Within PBE, the (11-20) surface plane of HfWN2 in No. 187 (7.4 Å thick) is found to have a specific surface energy of 2.34 J/m2. Mg replacing Bi (site 2 of 2) in a sheet of Bi2InSbS2Te4 (substituted fraction x = 1/4) was studied in r2SCAN+rVV10 (remark: doubtful), where its net spin magnetisation per cell equals 0.925 μ_B.